Calculated properties

## Ti<sub>2</sub>AlN (P6<sub>3</sub>/mmc), Na incorporated on the Ti sublattice
r2SCAN results
Bader charge of Na: 0.76 e
magnetic moment of Na: 0 μB
relaxation volume: 6.9 Å³
shortest Na-N distance: 2.27 Å
shortest Na-Al distance: 2.79 Å

## hydroxylated anatase TiO<sub>2</sub>(001) surface (4.7 terminal OH/nm²), C atom (bonded to H and 2 C; one of 4 alike) of intact adsorbed benzotriazole, surface coverage 0.78 nm⁻²
PBEsol ΔSCF on r2SCAN+rVV10 geometries results
remark: not checked against measurements; the real surface's full reconstruction is left out
core-level C 1s binding-energy shift (relative to C bonded to H and 2 C in gaseous benzotriazole, a mean over 4 such atoms): -0.14 eV

## gaseous Ti(OMe)3(AsH3), name: (arsine)trimethoxotitanium
ωB97M-V//ωB97X-D3(BJ) results
remark: not checked against measurements; a ground state's spin is unsure
adiabatic electron affinity: 0.30 eV

## β-Si3N4(0001) with 6.0 NH2 and 6.0 NH per nm², band of the antisymmetric C-H stretch of CH2 bonded to C and N (mixed with the C-H stretch of CH3 bonded to N; one mode per cell) at the reacting site before the step N-Hf(NH2)(NEtMe)2* + NH3 → N-Hf(NH2)2(NEtMe)* + HNEtMe (earlier: Hf(NEtMe)4 binds at N-H and loses NEtMe as HNEtMe, then NH3 replaces the grafted group's NEtMe with NH2, releasing HNEtMe), 1.5 nm² cell
PBEsol results
remark: not checked against measurements
infrared intensity (per cell, field normal to the surface): 37 km/mol